Formula, Symmetry, Theory, Remark, Result
AuCo₅, Cmmm, EAM (force field), -, shear modulus (Hill average) 52.71 GPa; Young's modulus (Hill average) 143.6 GPa; Poisson's ratio (Hill average) 0.362; longitudinal speed of sound in a polycrystal 4.658 km/s; transverse speed of sound in a polycrystal 2.168 km/s; elastic Debye temperature 316.3 K
MoRuCo, Amm2, MACE-MPA-0 (machine-learned potential), -, shear modulus (Hill average) 97.44 GPa; Young's modulus (Hill average) 261.3 GPa; Poisson's ratio (Hill average) 0.341; longitudinal speed of sound in a polycrystal 6.175 km/s; transverse speed of sound in a polycrystal 3.035 km/s; elastic Debye temperature 427.3 K
MnNi2Al4, R-3m, PET-OMat-S (machine-learned potential), -, shear modulus (Hill average) 74.86 GPa; Young's modulus (Hill average) 186.7 GPa; elastic constant C11 229.9 GPa; elastic constant C12 89.95 GPa; elastic constant C13 57.02 GPa; elastic constant C33 240.1 GPa
AgGdS₂, R3̄m, MACE-MPA-0 (machine-learned potential), -, shear modulus (Hill average) 16.38 GPa; Young's modulus (Hill average) 45.10 GPa; elastic constant C11 108.6 GPa; elastic constant C12 48.92 GPa; elastic constant C13 43.50 GPa; elastic constant C33 71.97 GPa
Au2In2S3Te, C2, PET-OMat-S (machine-learned potential), -, shear modulus (Hill average) 10.03 GPa; Young's modulus (Hill average) 24.82 GPa; Poisson's ratio (Hill average) 0.237; longitudinal speed of sound in a polycrystal 2.152 km/s; transverse speed of sound in a polycrystal 1.264 km/s; elastic Debye temperature 137.4 K
Cu₂Ag₂Ru₃, I4mm, SevenNet-0 (machine-learned potential), -, shear modulus (Hill average) 28.69 GPa; Young's modulus (Hill average) 81.10 GPa; elastic constant C11 207.3 GPa; elastic constant C12 132.6 GPa; elastic constant C13 139.6 GPa; elastic constant C33 171.7 GPa
Sn₂Cu₃Co₃, Amm2, PET-OMat-S (machine-learned potential), -, shear modulus (Hill average) 53.02 GPa; Young's modulus (Hill average) 140.2 GPa; Poisson's ratio (Hill average) 0.322; longitudinal speed of sound in a polycrystal 4.668 km/s; transverse speed of sound in a polycrystal 2.392 km/s; elastic Debye temperature 334.6 K
MnMg₃O₄, Cmmm, rigid-ion Morse (force field), -, shear modulus (Hill average) 93.44 GPa; Young's modulus (Hill average) 233.9 GPa; Poisson's ratio (Hill average) 0.252; longitudinal speed of sound in a polycrystal 8.352 km/s; transverse speed of sound in a polycrystal 4.813 km/s; elastic Debye temperature 741.7 K
SiSe₂, P3̄m1, PET-MAD-S 1.6+D3(BJ) (machine-learned potential), -, shear modulus (Hill average) 25.32 GPa; Young's modulus (Hill average) 62.85 GPa; energy relative to the I-42d structure 107.9 meV/atom; Poisson's ratio (Hill average) 0.241
Ni₈MnFe₃, C2/m, MEAM (force field), -, shear modulus (Hill average) 80.62 GPa; Young's modulus (Hill average) 210.3 GPa; Poisson's ratio (Hill average) 0.304; longitudinal speed of sound in a polycrystal 5.826 km/s; transverse speed of sound in a polycrystal 3.091 km/s; elastic Debye temperature 457.6 K
NbGaO₄, Pnc2, PET-OMat-S (machine-learned potential), -, shear modulus (Hill average) 60.92 GPa; Young's modulus (Hill average) 163.4 GPa; Poisson's ratio (Hill average) 0.341; longitudinal speed of sound in a polycrystal 6.701 km/s; transverse speed of sound in a polycrystal 3.292 km/s; elastic Debye temperature 492.6 K
Pd₄CoFe₃, C2/m, MACE-MPA-0 (machine-learned potential), -, shear modulus (Hill average) 77.86 GPa; Young's modulus (Hill average) 203.0 GPa; Poisson's ratio (Hill average) 0.303; longitudinal speed of sound in a polycrystal 5.328 km/s; transverse speed of sound in a polycrystal 2.830 km/s; elastic Debye temperature 391.4 K
Cu₂MgSiSSe₃, Cm, PET-MAD-S 1.6 (machine-learned potential), -, shear modulus (Hill average) 24.92 GPa; Young's modulus (Hill average) 66.42 GPa; Poisson's ratio (Hill average) 0.332; longitudinal speed of sound in a polycrystal 4.739 km/s; transverse speed of sound in a polycrystal 2.375 km/s; elastic Debye temperature 287.2 K
U₂SbN₂, P3̄m1, r²SCAN, doubtful, shear modulus (Hill average) 59.72 GPa; Young's modulus (Hill average) 150.1 GPa; elastic constant C11 183.1 GPa; elastic constant C12 86.97 GPa; elastic constant C13 60.12 GPa; elastic constant C33 153.7 GPa
W₃HfN₂, P4mm, PET-OMat-S (machine-learned potential), -, shear modulus (Hill average) 132.3 GPa; Young's modulus (Hill average) 344.3 GPa; elastic constant C11 416.9 GPa; elastic constant C12 240.0 GPa; elastic constant C13 197.8 GPa; elastic constant C33 491.9 GPa
Co4PtPd3, R3m, MACE-MPA-0 (machine-learned potential), -, shear modulus (Hill average) 77.51 GPa; Young's modulus (Hill average) 204.4 GPa; elastic constant C11 318.6 GPa; elastic constant C12 138.0 GPa; elastic constant C13 113.6 GPa; elastic constant C33 323.7 GPa